CdHg3S2Te2(11-20) surface [R3m, rhombohedral], 6.6 Å film; DFT (r2SCAN); computed bandgap 1.19 eV
Au2NbZn3(101) surface [P4/mmm, tetragonal], 5.5 Å film; hybrid DFT (HSE06); computed bandgap 0.00 eV
Sc4Si2C [Fmmm]; MS-PBEl; computed bandgap 0.00 eV
Cd2S3Se2Zn3(100) surface [Imm2, orthorhombic], 7.9 Å film; DFT (r2SCAN); computed bandgap 2.23 eV
Ga6Te4SeS [Cm], sheet, 2 layers; HSE12; computed bandgap 2.35 eV
I3InSn(110) surface [C2/m, monoclinic], 8.6 Å film; HISS+SOC; computed bandgap 2.79 eV
BiSb3SeTe5 [Cm]; HSE06@PBE; computed bandgap 0.43 eV
FeNi5Pd2(100) surface [I4/mmm, tetragonal], 5.5 Å film; HSE12s; computed bandgap 0.00 eV
CoInNi2Sb(11-20) surface [P-6m2, hexagonal], 6.2 Å film; hybrid DFT (HSE06); computed bandgap 0.00 eV
Hg3MgS3Se(11-20) surface [R3m, rhombohedral], 8.3 Å film; HISS+SOC; computed bandgap 2.22 eV
In2MnHfTiS6 [C2]; LAK; computed bandgap 0.37 eV
Sr2Ni3 [Immm]; hybrid DFT (HSE06); computed bandgap 0.00 eV
Al3NiSc3Si2, (10-10) thin film, about 11 Å thick (on the ordered crystal's own axes), with Y for the outermost Sc; DFT (PBEsol); computed bandgap 0.00 eV
B2 CaHg(110) surface, 15.8 Å film; WC; computed bandgap 0.00 eV; vs observed: bulk CaHg (B2 (CsCl type), Pm-3m): band gap = 0 eV (a metal, no gap)
VAu8 [I4/mmm], (001) surface, 6.0 Å film; HSE12s (remark: not the ground state); computed bandgap 0.00 eV
IrSi3Th(100) surface [I4mm, tetragonal], 6.4 Å film; HSEsol; computed bandgap 0.00 eV; vs observed: bulk IrSi3Th (tI10, I4mm): band gap = 0 eV (a metal, no gap)
AuCo2Hf2(100) surface [P4/mbm, tetragonal], 10.4 Å film; HSE03; computed bandgap 0.00 eV
As2CsKMg2 [P4mm, tetragonal]; DD-RSH-CAM; computed bandgap 2.02 eV
B4ScV [P6/mmm, hexagonal]; DFT (PBEsol); computed bandgap 0.00 eV
CaCd2Cu9(100) surface [P4/mbm, tetragonal], 12.4 Å film; HISS; computed bandgap 0.00 eV
Cd2HgSe5Zn2(11-20) surface [R3m, rhombohedral], 6.3 Å film; hybrid DFT (HSE06); computed bandgap 2.23 eV
MnNi2Zn [I4/mmm], (100) surface, 7.5 Å film; WC; computed bandgap 0.00 eV
Na2CuCl3 [I4/mmm]; M06-SX; computed bandgap 3.72 eV
MoV2, (110) thin film, about 11 Å thick; hybrid DFT (HSE06); computed bandgap 0.00 eV
AsCdGaS [R3m, rhombohedral]; DFT (r2SCAN); computed bandgap 1.00 eV
silver orthotellurate (Ag6TeO6) [R-3, rhombohedral], (11-20) surface plane, 5.1 Å film; DFT (r2SCAN); computed bandgap 0.15 eV
Fe2Mn4Ni3Pt(110) surface [P4mm, tetragonal], 4.0 Å film; PBEsol+DMFT; computed bandgap 0.00 eV
Ge2MoSi4Ta2(001) surface [C2, monoclinic], 19.8 Å film; vdW-DF-cx; computed bandgap 0.00 eV
LiPbRhZr(110) surface [F-43m, cubic], 13.7 Å film; DFT (PBEsol); computed bandgap 0.00 eV
Li4O4Pt [I4/m, tetragonal]; hybrid DFT (HSE06) (remark: doubtful: it relaxed to a cell whose proportions differ from the given one's by over 8%); computed bandgap 0.75 eV
As2Ni7Ta [I4/mmm, tetragonal]; DFT (r2SCAN); computed bandgap 0.00 eV
GeNiZr(001) surface [Pnma, orthorhombic], 10.9 Å film; r²SCAN+rVV10; computed bandgap 0.00 eV